Calculated properties

- (001)-oriented polar orthorhombic Hf0.5Zr0.5O2 (space group Pca2_1) between short-circuited (110)-oriented molybdenum electrodes, 8 cation planes thick, ordered alloy, bcc Mo strained to fit the film, abrupt single-domain model, polarization counted from cubic fluorite, polarized from bottom to top, with one O vacancy between cation planes 2 and 3 from the bottom, on a site that is fourfold in the bulk, one per 79 Å², neutral cell, planes counted from the interface that the polarization points away from: r2SCAN+rVV10 (remark: not checked against measurements) mean Bader charge per cation in cation plane 7 2.66 e, mean Bader charge per cation in cation plane 8 2.27 e
- first transition state in the aqueous oxidation of the Si-Ge bond of SiH(SiH3)2-GeH3 (a cluster model of SiGe) by HO2⁻, 3 further explicit waters, etchant at 1 mol/L, multistep oxidation; at this point: Si-O forms: B3LYP-D4/C-PCM internuclear distance of the scissile Si–Ge bond to the leaving group 2.391 Å, absolute value of the imaginary frequency 80 cm⁻¹, length of the partially formed Si-O bond 2.274 Å, ∠(incoming group···central atom–leaving group) 85 degrees
- wurtzite Al0.67Sc0.33N with Ca on 2.08% of the cation sites and Si on 2.08% of the cation sites, stress-free, one quasi-random Al30Sc16SiCaN48 cell, single domain: HSE (remark: the same calculation in r2SCAN+rVV10 missed its lab check) piezoelectric modulus d33 22.7 pm/V, piezoelectric modulus d31 -8.1 pm/V, piezoelectric modulus d15 -2.5 pm/V, effective piezoelectric coefficient d33,f of a clamped film along c 12.22 pm/V
- gas-phase reaction Ir(EtCp)(chd) + H2 → IrH(chd) + EtCpH, chd: 1,3-cyclohexadiene: ωB97M(2)//PBE0-D3(BJ) (remark: not checked against measurements) reaction enthalpy at 298 K 280.4 kJ mol⁻¹
- gas-phase dissociative ionization e⁻ + InH(OEt) → In(OEt)⁺ + H + 2 e⁻: CCSD(T)//ωB97X-D3(BJ) (remark: not checked against measurements) reaction threshold energy from thermochemistry at 0 K 9.17 eV
- Hf4NiP [P4/mcc], crystal structure from r2SCAN: PBEsol + Boltzmann transport with a constant relaxation time (remark: the same calculation in r2SCAN missed its lab check on Hall coefficients for a constant mean free path; a component's sign depends on the scattering that is assumed) low-field ordinary Hall constant at 295 K for a field applied along the a direction (positive if hole-like) 1.59 ×10⁻¹⁰ m³/C, 295 K low-field ordinary Hall coefficient (B along c, electrons negative, holes positive) -0.918 ×10⁻¹⁰ m³/C, orientationally averaged weak-field ordinary Hall coefficient at 295 K 0.753 ×10⁻¹⁰ m³/C
- gaseous aluminium triiodide (AlI3), Al atom (bonded to 3 I), molecule in vacuo: r2SCAN on r2SCAN+rVV10 geometries Bader charge on Al in the ground state 2.09 e, Al Bader charge (core-hole state, incl. hole charge) 1.41 e
- a-InGaZnO4 (low density, 5.53 g/cc), O atom (bonded to 2 Ga and 1 Zn; 3.42 Å from the defect) at interstitial H (charge -1; as a hydroxyl; nearest metals Ga at 2.3 Å, Zn at 2.6 Å, In at 2.8 Å, In at 2.8 Å and Zn at 2.9 Å): LAK on r2SCAN geometries (remark: such values missed their lab check; a learned potential made the glass; it may ionize in a larger cell; metals trap two of the electrons, and in HSE06 such forms are almost never as stable as charge +1; includes a lasting rearrangement of the glass; the sign means little, as η is near 1) oxygen-17 quadrupolar coupling C_Q 2.49 MHz
- electron-induced cleavage of a free V(NH2)2 molecule into neutral V(NH2), the NH2⁺ fragment ion and 2 outgoing electrons: B2GP-PLYP-D3(BJ)//ωB97X-D3(BJ) (remark: not checked against measurements) reaction threshold energy from thermochemistry at 0 K 14.85 eV
- reaction Mo(N(CH3)2)4(g) + 8/3 SiH4(g) → Mo(s) + 8/3 SiH3N(CH3)2(g) + 2/3 N2(g) + 8/3 CH4(g): r2SCAN+rVV10//rev-vdW-DF2 (remark: this method missed its lab check, putting depositions too far uphill) ΔEel for the reaction -3.97 eV, ΔG_rxn (200 °C, each gas at 1 bar) -5.64 eV, ΔG_rxn (300 °C, each gas at 1 bar) -6.00 eV, ΔG_rxn (400 °C, each gas at 1 bar) -6.36 eV
- gas-phase reaction TiHCl3 → TiCl2 + HCl: r2SCAN-D4//PBE0-D3(BJ) (remark: not checked against measurements) reaction enthalpy at 298 K 253.5 kJ mol⁻¹
- amorphous Al2SiO5, reaction Al-O + H2O → Al-OH + H-O of one molecule with one Al-O bond, lowest found in a search over such bonds: rev-vdW-DF2 on r2SCAN+rVV10 geometries (remark: barely checked against measurements; a learned potential made the glass; probably about 0.2 eV too low, to judge by coupled cluster on molecules; the search is unsure in glasses with a metal; a higher saddle may lie on the way) transition-state energy relative to the gas-phase molecule and pristine glass -0.96 eV
- the reaction AlH(CH3)2I* + TaI4* → Ta(CH3)I4* + AlH(CH3)I* on Al-terminated Al3Ta(110): harmonic transition-state theory on r2SCAN+rVV10//rev-vdW-DF2 (remark: the same calculation in rev-vdW-DF2 missed its lab check on barriers; a lower path, on which other bonds change too, may exist; no saddle, as the path falls straight to the products) lg(kf/s⁻¹) at 200 °C, site-normalised, unit coverages -5.0, lg(kf/s⁻¹) at 300 °C, site-normalised, unit coverages -2.3, lg(kf/s⁻¹) at 400 °C, site-normalised, unit coverages -0.3, log10 of the reverse rate constant in s⁻¹ at 300 °C, per site at unit coverages 2.0
- MoNi3 [Pmmn], r2SCAN structure, axes a < c < b: LAK + Boltzmann transport with a constant relaxation time (remark: the same calculation in r2SCAN missed its lab check on Hall coefficients for a constant mean free path; a component's sign depends on the scattering that is assumed; so anisotropic that a polycrystal's value can lie far from the mean) low-field ordinary Hall constant at 295 K for a field applied along the a direction (positive if hole-like) 3.12 ×10⁻¹⁰ m³/C, ordinary Hall coefficient for B ∥ b and ωcτ ≪ 1 at 295 K (RH < 0 for electrons) 1.44 ×10⁻¹⁰ m³/C, 295 K low-field ordinary Hall coefficient (B along c, electrons negative, holes positive) 0.935 ×10⁻¹⁰ m³/C, orientationally averaged weak-field ordinary Hall coefficient at 295 K 1.83 ×10⁻¹⁰ m³/C
- polar orthorhombic (Pca21) Hf0.5Zr0.5O2 with Ti on 6.25% of the cation sites, (111) film at -2% biaxial strain, one quasi-random Hf15Zr15Ti2O64 cell, uniform polarization reversal through the tetragonal structure: HSE06 on r2SCAN+rVV10 geometries (remark: not checked against measurements) ferroelectric switching barrier 36.9 meV per formula unit
- CH3CH(a) → CH2CH(a) + H(a) on the Ru(10-11) facet: r2SCAN+rVV10//rev-vdW-DF2 (remark: not checked against measurements) ΔE of reaction with adsorbates at infinite separation -0.35 eV
- the gas-phase oxidative addition NiCl2 + H2 → NiH2Cl2: CCSD(T)//ωB97X-D3(BJ) (remark: the same calculation in ωB97M-V missed its lab check on transition metals' reaction enthalpies; a large T1 diagnostic; a species has a lower, rearranged form; a species is a high-lying quintet, not what would really form) enthalpy of reaction at 298 K 398.9 kJ mol⁻¹
- Si-Br bond cleavage in SiH(SiH3)2-Br (cluster model of halogen-etched Si) by aqueous HF2⁻, with 3 extra explicit water molecules and 1 M etchant, via an associative route: LC-ωPBE-D3(BJ)/SMD//B3LYP-D4 (remark: this method missed its lab check; the change with temperature is unreliable) lg(k/s⁻¹) per bond from Eyring theory at 80 °C and c(etchant) = 1 mol/L 2.8
- peroxide defect formed by hole self-trapping (charge state +2) in amorphous In-Ga-Zn-O (In:Ga:Zn = 5:1:3), on atoms within a few Å of an O site at the top of the valence band, originally bonded to Zn at 1.95 Å, Zn at 2.05 Å, In at 2.15 Å, In at 2.19 Å: HSE (remark: a learned potential made the glass; not checked against measurements, and a related check on crystals missed; one site in one model) trap depth Ec − Et (0/2+) 1.45 eV, trap level Et − Ev (0/2+) 0.78 eV
- BaPtSb [P-6m2], crystal structure from r2SCAN: r²SCAN (remark: without dispersion, so weakly bound layers or chains may lie too far apart) average Fermi velocity 6.84 ×10⁵ m/s
- gas-phase dissociative electron attachment e⁻ + Hf(MeCp)2Me → Hf(MeCp)Me + MeCp⁻: r2SCAN-D4//ωB97X-D3(BJ) (remark: not checked against measurements) reaction threshold energy from thermochemistry at 0 K 3.11 eV
- Al8Mo3 [C2/m], (011) single crystal, in-plane transport perpendicular to [100], fully diffuse surface scattering (p = 0): r2SCAN + a Boltzmann size-effect model (remark: not checked against measurements; its bulk resistivity comes from a calculation that missed its lab check; it has a gap in HSE06, so may be no metal) 295 K resistivity of a 5 nm-thick film 590 uOhm cm, 295 K resistivity of a 10 nm-thick film 415 uOhm cm, 295 K resistivity of a 20 nm-thick film 313 uOhm cm
- reaction Rh(Cp)* → Rh(cyclo[CCHCHCHCH])* + H* on Rh(111): rev-vdW-DF2 (remark: this method puts whole depositions too far uphill) ΔE of reaction with adsorbates at infinite separation -0.08 eV
- surface-fluorinated α-Al2O3(0001), 15.3 F nm⁻², reaction Al* + 3 F* + 2 Hacnac(g) → Al vacancy + AlF(acnac)2(g) + 2 HF(g) (acnac = 4-iminopent-2-en-2-olate) at a top Al atom (originally bonded to 3 O and 3 F), 1.37 nm² supercell: ωB97M-V//r2SCAN+rVV10 (remark: r2SCAN+rVV10 missed its lab check on which materials etch) overall reaction energy per removed atom 3.77 eV